ScAl7N8 (Cm, No. 8), tungsten dopant on a scandium site (WSc), atomically ordered alloy; r²SCAN with HSE06 band edges (remark: spin-orbit coupling matters here, and is left out; less sure for a partly filled d or f shell; a charge may not be stable; the host's gap may be too narrow); transition level above valence band (0/-1) 4.99 eV; transition level below conduction band (0/-1) 0.36 eV; transition level above valence band (-1/-2) 5.04 eV; transition level below conduction band (-1/-2) 0.31 eV
gallium(III) arsenide (GaAs), interstitial hydrogen (H_i), lowest formation energy configuration for each q; DD-r²SCAN; transition level above valence band (+1/-1) 0.89 eV; pressure coefficient of the transition level's height above the valence band (+1/-1) -30 meV/GPa; pressure coefficient of the transition level's depth below the conduction band (+1/-1) 144 meV/GPa
isolated germanium adatom on an unsupported 2H-MoS2 monolayer; dielectric-dependent range-separated hybrid r²SCAN (remark: such values missed their lab check); transition level above valence band (+2/+1) 0.54 eV; transition level below conduction band (+2/+1) 2.21 eV; transition level relative to the vacuum level (+2/+1) -6.12 eV; transition level above valence band (+1/0) 1.38 eV; transition level below conduction band (+1/0) 1.37 eV; transition level relative to the vacuum level (+1/0) -5.27 eV
cubic BAs (F-43m), C on B's site; DD-RSH-CAM (remark: this method missed its lab check); transition level above valence band (+1/0) 1.47 eV; transition level below conduction band (+1/0) 0.32 eV
α-quartz SiO2 (P3221), C on O's site next to interstitial H, net spin 1 μB at charge 0 and 0 μB at charge -1; HSE; transition level above valence band (0/-1) 5.16 eV; transition level below conduction band (0/-1) 2.67 eV
monoclinic HfO2 (P21/c), Zr on Hf's site; HSE (remark: less sure for a partly filled d or f shell; the host's gap may be too narrow); transition level above valence band (0/-1) 5.56 eV; transition level below conduction band (0/-1) 0.12 eV
Zr on Cl's site in free-standing monolayer ZrNCl (β); dielectric-dependent range-separated hybrid r²SCAN (remark: depends on the cell's size; such values missed their lab check); transition level above valence band (+2/+1) 2.45 eV; transition level below conduction band (+2/+1) 1.43 eV; transition level relative to the vacuum level (+2/+1) -5.52 eV
C_Se + V_Se (same atomic plane) in a free-standing 2H-WSe2 ML; dielectric-dependent range-separated hybrid r²SCAN (remark: such values missed their lab check); transition level above valence band (0/-1) 1.39 eV; transition level below conduction band (0/-1) 1.19 eV; transition level relative to the vacuum level (0/-1) -4.38 eV; transition level above valence band (-1/-2) 2.40 eV; transition level below conduction band (-1/-2) 0.18 eV; transition level relative to the vacuum level (-1/-2) -3.37 eV
adatom of S on the Se face of free-standing Janus 2H-WSSe monolayer; HSE (remark: the same atoms are lower as another defect; such values missed their lab check); transition level above valence band (0/-1) 2.44 eV; transition level below conduction band (0/-1) -0.20 eV; transition level relative to the vacuum level (0/-1) -3.38 eV
ceria (cerium(IV) oxide), interstitial carbon (C_i); DD-RSH-CAM (remark: r2SCAN misplaces the host's 4f levels; a lower state may be missing; this method missed its lab check); transition level above valence band (+4/+3) 3.12 eV; transition level below conduction band (+4/+3) 2.02 eV
Ti on an outer site of S in free-standing monolayer TiS3; rev-vdW-DF2 (remark: such values missed their lab check); transition level above valence band (+2/+1) -0.57 eV; transition level below conduction band (+2/+1) 0.86 eV; transition level relative to the vacuum level (+2/+1) -6.15 eV; transition level above valence band (+1/0) 0.07 eV; transition level below conduction band (+1/0) 0.22 eV; transition level relative to the vacuum level (+1/0) -5.50 eV
α-aluminium oxide, rhodium dopant on an aluminum site (RhAl), μ_tot(q = -1) = 1 μB, μ_tot(q = -2) = 2 μB; HISS (remark: this method missed its lab check); transition level above valence band (-1/-2) 6.77 eV; transition level below conduction band (-1/-2) 2.67 eV